First-principles data

With EV93, we obtain for a (100) film of SrScP (about 10 Å thick (on the ordered crystal's own axes), with Zr for the outermost Sc) a density of states within about 0.2 eV of the Fermi level of 0.961 states/eV per atom.
With r2SCAN, we obtain for a neutral Pd-on-Ag antisite (8-fold site) in PdAgO3 [Cmmm] (30-atom cell) (remark: doubtful: the average over energy may be far from the value at the Fermi level itself, and can even change the other way) a density of states within about 0.4 eV of the Fermi level of 0.398 states/eV per atom.
Calculations on the (100) surface of FeRh2Sn [I4/mmm] (6.1 Å film) with HSE03 yield a net magnetic moment of 1.05 μB/atom.
With r2SCAN, we obtain for arsenic incorporated on the tellurium sublattice (AsTe) (3-fold site) in Rb2Cu2HfTe4 [C2/m, #12] (x_As = 4.17%) a density of states within about 0.4 eV of the Fermi level of 0.141 states/eV per atom.
Calculations on a (110)-oriented slab of GdPdBi (around 12 angstroms thick, outermost gadolinium swapped out for lanthanum) with PBEsol yield a work function of 3.29 eV.
With r2SCAN-L, we obtain for Pd substituting for Rh (site 4 of 4) in W2Rh9Zn [P4/mmm] (5.56% Pd) a density of states within about 0.4 eV of the Fermi level of 0.774 states/eV per atom.
With TASK, we obtain for a (100) slab of ZrSbSe [Immm, #71] (3.8 Å slab) a work function of 3.55 eV.
Calculations on ZrS2 [Fd-3m] with MS-B86bl yield a theoretical smallest direct gap of 0.742 eV.
Calculations on a nanosheet of LaHI2 with HSEsol yield an ionization energy of 7.06 eV.
With EV93, we obtain for a (11-20) slab of WCoNi2Si5 [P3m1, #156] (7.5 Å slab) a work function of 4.35 eV.
Calculations on ordered Hf0.5Zr1.5Au [P4mm, #99] with PBEsol yield a formation energy of -0.44 eV/atom.
With r2SCAN, we obtain for a (100) slab of TiTe [Pnma, #62] (10.1 Å slab) a work function of 4.62 eV.